V₅Cr (Cmmm, #65) by DFT-HSE06 (remark: doubtful: it relaxed to a cell whose proportions differ from the given one's by over 8%) => formation enthalpy 0.11 eV/atom
MgZnGeSiP₄ (I-4, #82) by r2SCAN+D3(BJ)-ATM => formation enthalpy -0.38 eV/atom
TaW₄ (I4/m, #87) by MACE-MPA-0 (machine-learned potential) => formation enthalpy -0.07 eV/atom
lithium indium sulfide (R-3m, #166) by TM => formation enthalpy -1.03 eV/atom
Hg3ZnSeTe3 (Cm) by DFT-r2SCAN => formation enthalpy -0.29 eV/atom
MoGeO₂ (R-3m, #166) by WC (remark: doubtful: it includes the strain energy of another functional's geometry) => formation enthalpy -1.39 eV/atom
WZrS₂Se₂ (P3m1, #156) by mBEEF (remark: doubtful: it includes the strain energy of another functional's geometry) => formation enthalpy -0.89 eV/atom
HfZrBi₂S₂ (Imm2, #44) by DFT-HSE06 => formation enthalpy -0.87 eV/atom